DFT results

## Ru(0001) (clean surface), ordered monolayer of the amine C6H7N (R-NH2 → RNH2*, R = phenyl), 4.54 molecules per nm², 2 per cell
rev-vdW-DF2 results
remark: this kind of calculation missed its lab check; such tilts were far too large; not every molecule is bonded to the surface
mean polar angle of the tail axes w.r.t. the surface normal: 38.5 degrees